PBE0-D3(BJ)//ωB97X-D3(BJ) predicts that the gas-phase dissociative ionization e⁻ + SeH(SiMe3) → SeH + SiMe3⁺ + 2 e⁻ (remark: not checked against measurements) has a thermochemical onset at 0 K of 9.71 eV. PBE0-D3(BJ)//ωB97X-D3(BJ) predicts that the gas-phase ion-pair formation e⁻ + TaOBr → TaO⁺ + Br⁻ + e⁻ (remark: not checked against measurements; a ground state's spin is unsure) has a thermochemical onset at 0 K of 8.44 eV. CCSD(T)//ωB97X-D3(BJ) gives the gas-phase dissociative electron attachment e⁻ + Ru(allyl)I → Ru(allyl)⁻ + I (remark: not checked against measurements; a ground state's spin is unsure; lacks the spin-orbit correction) a thermochemical onset at 0 K of 2.81 eV. ωB97M-V//ωB97X-D3(BJ) gives the gas-phase dissociative electron attachment e⁻ + MgMe2 → MgMe⁻ + CH3 (remark: not checked against measurements) a thermochemical onset at 0 K of 1.94 eV. PBE0-D3(BJ)//ωB97X-D3(BJ) gives the gas-phase dissociative ionization e⁻ + BCpCl2 → BCl2⁺ + Cp + 2 e⁻ (remark: not checked against measurements) a thermochemical onset at 0 K of 10.96 eV. PBE0-D3(BJ)//ωB97X-D3(BJ) gives the gas-phase dissociative ionization e⁻ + SiFClBrI → SiClBrI⁺ + F + 2 e⁻ (remark: not checked against measurements) a thermochemical onset at 0 K of 13.71 eV. ωB97M-V//ωB97X-D3(BJ) gives the gas-phase dissociative electron attachment e⁻ + MgEtCl → MgEt + Cl⁻ (remark: not checked against measurements) a thermochemical onset at 0 K of 1.34 eV. ωB97M-V//ωB97X-D3(BJ) gives OH⁻ formation from HONO by gas-phase DEA with loss of neutral NO (parent molecule: nitrous acid) (remark: not checked against measurements) a thermochemical onset at 0 K of 0.36 eV. r²SCAN-D4//ωB97X-D3(BJ) predicts that the gas-phase ion-pair formation e⁻ + AlMe2(SH) → AlMe(SH)⁺ + CH3⁻ + e⁻ (remark: not checked against measurements) has a thermochemical onset at 0 K of 10.17 eV. PBE0-D3(BJ)//ωB97X-D3(BJ) predicts that the gas-phase dissociative electron attachment e⁻ + BMe2(NEtMe) → BMe2⁻ + NEtMe (remark: not checked against measurements) has a thermochemical onset at 0 K of 5.17 eV. ωB97M-V//ωB97X-D3(BJ) predicts that the gas-phase dissociative ionization e⁻ + MoO2Cl(OMe) → MoO2Cl⁺ + OCH3 + 2 e⁻ (remark: not checked against measurements) has a thermochemical onset at 0 K of 13.48 eV. PBE0-D3(BJ)//ωB97X-D3(BJ) gives electron-impact cracking of AlOF gas to AlF⁺ + O + 2e⁻ (remark: not checked against measurements) a thermochemical onset at 0 K of 13.54 eV. ωB97M-V//ωB97X-D3(BJ) gives the gas-phase dissociative electron attachment e⁻ + AlMe(nBu) → Al(nBu) + CH3⁻ (remark: not checked against measurements) a thermochemical onset at 0 K of 1.78 eV. CCSD(T)//ωB97X-D3(BJ) gives the gas-phase dissociative ionization e⁻ + GaMe2(OiPr) → GaMe(OiPr)⁺ + CH3 + 2 e⁻ (remark: not checked against measurements) a thermochemical onset at 0 K of 9.60 eV. B2GP-PLYP-D3(BJ)//ωB97X-D3(BJ) gives the gas-phase dissociative electron attachment e⁻ + Ni(MeCp) → Ni + MeCp⁻ (remark: not checked against measurements) a thermochemical onset at 0 K of 1.10 eV. B2GP-PLYP-D3(BJ)//ωB97X-D3(BJ) predicts that the dissociation of an isolated FNO molecule into NF and O⁻ upon capture of a free electron (remark: not checked against measurements) has a thermochemical onset at 0 K of 4.24 eV.